Simulation summary

According to r²SCAN+rVV10, the reaction O-H* + HfCp(NMe2)3 → O-Hf(NMe2)3* + CpH (HfCp(NMe2)3 = (cyclopentadienyl)tris(dimethylamido)hafnium) on a-InGaZnO4 (6.9 OH/nm²) (1.16 nm² periodic slab model) (remark: one patch of a glass that a learned potential made; the slab has a lower form) has a newly formed Hf-O bond length in the product of 2.04 angstrom.
According to HSE06-D3(BJ)//r²SCAN+rVV10, (cyclopentadienyl)trimethoxohafnium adsorbed on a full inhibitor layer of acetylacetone (enol) (bound by Hacac + OH* → C5H7O2* + H2O; 3.3 per nm²) on amorphous HfO2 with 6.7 OH per nm² (1.19 nm² cell) (remark: not checked against measurements; one patch of a glass that a learned potential made) has a molecular adsorption energy (negative if bound) of -0.72 eV.
According to transition-state theory on optB88-vdW//r²SCAN+rVV10, the reaction Hf(NMe2)4 → Hf(NMe2)3* + NMe2* (Hf(NMe2)4 = tetrakis(dimethylamido)hafnium) at a full inhibitor layer of phenol (bound by phenol → C6H5O* + ½ H2; 2.5 per nm²) on clean ruthenium (0001) surface (at a gas pressure of 10 Pa, in a 1.57 nm² simulation cell) (remark: not checked against measurements; from a constrained structure, not a true saddle; the inhibitors move aside, over an unknown barrier; with estimated vibrations) has a log10 of the net turnover frequency in s⁻¹ at 150 °C, neglecting competing reactions of -13.4, a log10 of the net turnover frequency in s⁻¹ at 250 °C, neglecting competing reactions of -12.1 and a log10 of the net turnover frequency in s⁻¹ at 350 °C, neglecting competing reactions of -11.2.
According to RPBE//r²SCAN+rVV10, the reaction hexyne → C6H9* + H* (by C-H scission, with the H going to the surface's N; hexyne = 3-hexyne) on bare cubic TaN(100), distorted (1.54 nm² cell) (remark: r2SCAN+rVV10 missed its lab check on barriers; a structure isn't fully relaxed; its electronic state is in doubt; the ideal slab's distortion is peculiar to this cell) has an activation energy Ea referenced to the adsorbed state of 1.82 eV and a transition-state level, with the zero of energy at the separated reactants of 0.88 eV.
According to transition-state theory on r²SCAN+rVV10, HfI4 adsorbed on a full inhibitor layer of butanethiol (bound by BuSH → C4H9S* + ½ H2; 6.1 per nm²), less one molecule per cell, on bare W(110) (1.48 nm² cell, gas at 10 Pa) (remark: not checked against measurements; the reference layer relaxed to a lower form; with estimated vibrations) has a log10 of the fractional coverage of physisorbed or chemisorbed intact molecules in equilibrium with the gas at 250 °C, not counting reactions of -9.6.
At the transition-state theory on r²SCAN+rVV10 level, MoO2Cl2 adsorbed on clean rhodium (111) surface (at a gas pressure of 10 Pa, in a 0.99 nm² simulation cell) (remark: r2SCAN+rVV10's magnetism here may be an artefact) shows a log10 of the fractional coverage of physisorbed or chemisorbed intact molecules in equilibrium with the gas at 250 °C, not counting reactions of 0.0.
According to transition-state theory on optB88-vdW//r²SCAN+rVV10, the reaction Ru(PhEt)(Et-chd) → Ru(PhEt)* + Et-chd (with further changes of bonds; Ru(PhEt)(Et-chd) = (1-ethyl-1,4-cyclohexadiene)(ethylbenzene)ruthenium) on 4H-SiC(0001), with one OH on each top Si atom (0.98 nm² cell, gas at 10 Pa) (remark: r2SCAN+rVV10 missed its lab check on sticking probabilities; a lower path may exist; crowded by its periodic images; from a constrained structure, not a true saddle; on the hexagonally stacked one of this polytype's two terraces; other bonds change too; with estimated vibrations) has a log10 of the net turnover frequency in s⁻¹ at 150 °C, neglecting competing reactions of -19.2, a log10 of the net turnover frequency in s⁻¹ at 250 °C, neglecting competing reactions of -15.8, a log10 of the net turnover frequency in s⁻¹ at 350 °C, neglecting competing reactions of -13.4 and a log10 of the net turnover frequency in s⁻¹ at 450 °C, neglecting competing reactions of -11.7.
At the transition-state theory on r²SCAN+rVV10 level, bis(acetylacetonato)dioxomolybdenum adsorbed on a full inhibitor layer of butanethiol (bound by BuSH → C4H9S* + ½ H2; 5.6 per nm²), less one molecule per cell, on bare TiN(100) (1.78 nm² cell) (remark: not checked against measurements; its electronic state is in doubt; the reference layer relaxed to a lower form; with estimated vibrations) shows a log10 of the first-order rate constant for molecular desorption in s⁻¹ at 150 °C of 12.2.
At the transition-state theory on optB88-vdW//r²SCAN+rVV10 level, bis(N,N'-diisopropylacetamidinato)cobalt adsorbed on a full inhibitor layer of (dimethylamino)trimethylsilane (bound by SiMe3(NMe2) + H* → SiC3H9* + C2H7N; 2.8 per nm²), less one molecule per cell, on amorphous SiO2 with 4.1 OH per nm² (1.45 nm² cell) (remark: not checked against measurements; one patch of a glass that a learned potential made; the slab has a lower form; with estimated vibrations) shows a log10 of the first-order rate constant for molecular desorption in s⁻¹ at 150 °C of 6.8, a log10 of the first-order rate constant for molecular desorption in s⁻¹ at 250 °C of 9.4 and a log10 of the first-order rate constant for molecular desorption in s⁻¹ at 350 °C of 11.0.
At the r²SCAN+rVV10 level, the reaction Ta(NtBu)(NMe2)3 → Ta(NtBu)(NMe2)2* + NMe2* (Ta(NtBu)(NMe2)3 = (tert-butylimido)tris(dimethylamido)tantalum) on clean copper (111) surface (1.48 nm² periodic slab model) shows a dTS(Ta–N) of the bond cleaved in the reaction of 2.96 angstrom and a lower limit on the imaginary-mode wavenumber at the TS of 179 cm^-1.
At the optB88-vdW//r²SCAN+rVV10 level, the reaction Ru(EtCp)* + H2 → RuH(EtCp)* + H* (with that H on an atom that held the fragment) on hydroxylated monoclinic ZrO2(-111), with 4.5 bridging OH per nm², carrying the product of O-H* + Ru(EtCp)(dmpd) → O-Ru(EtCp)* + Hdmpd (1.33 nm² periodic slab model) (remark: not checked against measurements; a barrierless path may exist; the reference surface relaxed to a lower form; the surface rearranged as it relaxed) shows a transition-state level, with the zero of energy at the separated reactants of 0.40 eV and a max ΔE‡ from a minimum on the path of 0.66 eV.
According to transition-state theory on r²SCAN+rVV10, the reaction Mo(cht)(CO)2* + H2 → Mo(cht)(CO)2(H2) (which leaves the surface) on amorphous Ta2O5 with an OH density of 4.7 nm⁻², functionalized through Mo(cht)(CO)3 → Mo(cht)(CO)2* + CO, cht = cycloheptatriene (at a gas pressure of 10 Pa, in a 1.27 nm² simulation cell) (remark: not checked against measurements; one patch of a glass that a learned potential made; the slab has a lower form) has a base-10 logarithm of the product desorption rate constant in s⁻¹ at 250 °C of 8.4 and a log10 of the reactive sticking coefficient at 250 °C of -10.6.
At the rev-vdW-DF2//r²SCAN+rVV10 level, HfCl4 adsorbed on a full inhibitor layer of aniline (bound by aniline → C6H6N* + ½ H2; 3.4 per nm²), less one molecule per cell, on bare W-terminated WC(0001) (0.88 nm² periodic slab model) (remark: not checked against measurements; the layer has a lower form) shows a molecular adsorption energy (negative if bound) of -1.71 eV.
At the transition-state theory on rev-vdW-DF2//r²SCAN+rVV10 level, the reaction O-H* + Ru(C6H6)(chd) → O-Ru(C6H6)(chd·H)* (Ru(C6H6)(chd) = (benzene)(1,3-cyclohexadiene)ruthenium) on a-Al2O3 (7.2 OH/nm²) (at a gas pressure of 10 Pa, in a 1.11 nm² simulation cell) (remark: this method missed its lab check on sticking probabilities; a lower path may exist; includes a surface proton's move; one patch of a glass that a learned potential made; other bonds change too; the product can fall back, so it assumes a further step that takes 1 s; the slab has a lower form) shows a log10 of the net turnover frequency in s⁻¹ at 150 °C, neglecting competing reactions of -5.6, a log10 of the net turnover frequency in s⁻¹ at 250 °C, neglecting competing reactions of -7.4, a log10 of the net turnover frequency in s⁻¹ at 350 °C, neglecting competing reactions of -8.7 and a log10 of the net turnover frequency in s⁻¹ at 450 °C, neglecting competing reactions of -9.6.
According to optB88-vdW//r²SCAN+rVV10, the reaction [O]* + Mo(cht)(CO)3 → [O]Mo(cht)(CO)2* + CO (Mo(cht)(CO)3 = tricarbonyl(cycloheptatriene)molybdenum) at a full inhibitor layer of acetic acid (bound by AcOH → C2H3O* + O* + ½ H2; 3.9 per nm²) on clean molybdenum (110) surface (1.54 nm² periodic slab model) (remark: not checked against measurements; from a constrained structure, not a true saddle) has a transition-state level, with the zero of energy at the separated reactants of 0.45 eV and an activation energy Ea referenced to the adsorbed state of 1.39 eV.
At the transition-state theory on optB88-vdW//r²SCAN+rVV10 level, the reaction Ru(cymene)(chd) → Ru(cymene)* + chd (Ru(cymene)(chd) = (1,3-cyclohexadiene)(p-cymene)ruthenium) on amorphous Si3N4 surface with 4.3 NH2 nm⁻² and 4.3 NH nm⁻² (at a gas pressure of 10 Pa, in a 1.16 nm² simulation cell) (remark: r2SCAN+rVV10 missed its lab check on sticking probabilities; a lower path may exist; its edge-sharing tetrahedra may be unusually reactive; one patch of a glass that a learned potential made; the slab has a lower form) shows a log10 of the first-order rate constant for reaction of the adsorbed species, in s⁻¹, at 250 °C of -14.0.